crystal, space group, functional, lowest q = 0 optical phonon frequency ν_opt (minus sign if imaginary) [cm^-1]
In2S2Se, I41md, PET-OMat-S (machine-learned potential), 23.11
Ta3Mo5, P4/mmm, EAM (force field), 66.69
hafnium nickel antimonide Hf4NiSb, P4/mcc, DFT-PBEsol, 55.85
Ti6IrS2, P-62m, PET-OMat-S (machine-learned potential), 69.17
rubidium indium gallium iodide RbIn2GaI4, P2/m, PET-OMat-S (machine-learned potential), -31.48
Ti3Ru4Zn, R-3m, PET-OMat-S (machine-learned potential), 127.3
In3GaP2Sb2, Pm, MACE-MPA-0 (machine-learned potential), 33.45
Pb4Hg2Se5Te, P-3m1, PET-OMat-S (machine-learned potential), -47.32
Be2SbN3, Cmc21, PET-OMat-S (machine-learned potential), 147.8
Ni5CoPd3Pt intermetallic, Pmm2, MACE-MPA-0 (machine-learned potential), 51.40
ScNbCo4 intermetallic, F-43m, MACE-MPA-0 (machine-learned potential), 97.03
NbCr5 intermetallic, Cmmm, PET-OMat-S (machine-learned potential), 151.8
Y3In4Al2 intermetallic, C2/m, PET-OMat-S (machine-learned potential), 47.75
FePd3Cu intermetallic, Cmcm, MACE-MPA-0 (machine-learned potential), 92.15
Ta2CrSi2C5, P3m1, PET-OMat-S (machine-learned potential), 25.35
Y3Ag2Al7 intermetallic, R-3m, PET-MAD-S 1.6 (machine-learned potential), 84.42
WCu4 intermetallic, R-3m, DFT-PBEsol, 63.27
FePd3Ag intermetallic, Cmcm, EAM (force field), 79.11
Pt7Ag intermetallic, Fm-3m, MACE-MPA-0 (machine-learned potential), 77.66
VAu intermetallic, P4/mmm, PET-OMat-S (machine-learned potential), 141.2
HfCoIn5, P4/mmm, DFT-PBEsol, 76.22
copper zirconium sulfide Cu4ZrS4, I-42m, SevenNet-0 (machine-learned potential), 54.76
LaInAl2O6, R32, SevenNet-l3i5 (machine-learned potential), -118.9
Al6NP4As, P3m1, DFT-PBEsol, 54.24